r2SCAN+D3(BJ)-ATM gives BaVRuO6 (11-20) [P312, no. 149] (slab thickness = 10.2 Å) (remark: not the ground state) a computed bandgap of 0.81 eV.
HISS predicts that Be2Zn3SSe4 [I-4m2] has a computed bandgap of 3.45 eV.
PBEsol+DMFT predicts that Ga2V2O7 (010) [C2/m, no. 12] (slab thickness = 4.3 Å) has a computed bandgap of 0.00 eV.
r2SCAN predicts that TiMo2Ge6 [C222, no. 21] has a computed bandgap of 0.00 eV.
Experimentally, ZnS (F-43m) has a band gap of 3.54 eV (sphalerite, 298 K). r2SCAN+rVV10 predicts that zinc-blende ZnS [F-43m, no. 216] has a computed bandgap of 2.71 eV.
r2SCAN gives Ba4Mg4PbGe3 [I4mm, no. 107] a computed bandgap of 0.00 eV.
HISS gives ordered In0.5Ga0.5Se [P4/mmm, no. 123] a computed bandgap of 0.00 eV.
HSE06 gives Cd2Zn2Se3Te (11-20) [R3m, no. 160] (slab thickness = 4.2 Å) a computed bandgap of 2.91 eV.
HSE06 gives Ti6In2Se [Fm-3m] (remark: doubtful: the gap is so narrow that the bands may be crossed or inverted) a computed bandgap of 0.08 eV.
HSE06 gives Ir2BiO6 (11-20) [P-31m, no. 162] (slab thickness = 10.6 Å) (remark: not the ground state; doubtful) a computed bandgap of 0.44 eV.
r2SCAN+D3(BJ)-ATM predicts that Nb5Al3 (101) [I4/mcm, no. 140] (slab thickness = 4.5 Å) has a computed bandgap of 0.00 eV.
HISS predicts that Sc4WRu5 (110) [P4/mmm, no. 123] (slab thickness = 4.4 Å) has a computed bandgap of 0.00 eV.
HSEsol gives Na3HClF [C2/m] a computed bandgap of 4.63 eV.
PBEsol predicts that Sc2AuGa3 (11-20) [P3m1, no. 156] (slab thickness = 4.3 Å) has a computed bandgap of 0.00 eV.
PBEsol predicts that the (10-10) surface of Y3NiGa3Si2 [P-62m] (5.9 Å film) has a computed bandgap of 0.00 eV.
optB88-vdW predicts that Sc3Ru2Al [P4/mmm] has a computed bandgap of 0.00 eV.
HSE06+D3 gives HfTiS4 [P-1] a computed bandgap of 1.12 eV.
revPBE0 gives Ba4Sr4CuAg3Sb4 [P-43m, no. 215] a computed bandgap of 1.09 eV.
HSE06 gives MoPd7 [I4/mmm, no. 139] a computed bandgap of 0.00 eV.
HSE06 gives the (11-20) surface of NbInS2 [P-6m2] (8.2 Å film) a computed bandgap of 0.00 eV.
LDA predicts that InAlBP3 [Pmn2_1, no. 31] has a computed bandgap of 0.41 eV.
HSE06 predicts that MgInAsSe [R3m] has a computed bandgap of 1.35 eV.
HSE12s gives Ta4AgAu [P1, no. 1] a computed bandgap of 0.00 eV.
PBEsol predicts that Ca2YGa6 (10-10) [P6/mmm, no. 191] (slab thickness = 12.7 Å) has a computed bandgap of 0.00 eV.